DFT results

Eu2O2Se in P-3m1 (-2% uniaxial strain along [11-20]) was studied in HSE06 hybrid DFT (remark: doubtful), where its theoretical band gap equals 0.84 eV.
CaSb2S4 in R-3m was studied in HSE06+D3(BJ), where its theoretical band gap equals 1.33 eV.
Within AM05, CoLaBaSe4 in #107 is found to have a theoretical band gap of 0.00 eV.
AgNiY in #63 was studied in HSE06 hybrid DFT, where its theoretical band gap equals 0.00 eV.
MgLuNS in P4/mmm was studied in HSE06 hybrid DFT, where its theoretical band gap equals 1.75 eV.
Ca2BaSe2S in #44 was studied in GW (G0W0@r²SCAN), where its theoretical band gap equals 3.74 eV.
SnMgPb2S4 in #25 was studied in HSE06 hybrid DFT, where its theoretical band gap equals 0.00 eV.
ZnNiY2Si2 in #25 (pressure: 2.5 GPa) was studied in HSE06 hybrid DFT, where its theoretical band gap equals 0.00 eV.